Computed values

A Zn atom (bonded to 5 O; 3.90 Å from the defect) at an O vacancy (charge 0; the missing O was bonded to 1 In, 1 Ga and 1 Zn; nearest metals Zn at 1.6 Å, Ga at 1.9 Å, In at 1.9 Å, Ga at 2.6 Å and Ga at 3.0 Å) in amorphous form of InGaZnO4 was studied in HSE06 on r²SCAN geometries (remark: such values missed their lab check; a learned potential made the glass), where its nuclear quadrupole coupling constant C_Q of ⁶⁷Zn equals -33.8 MHz.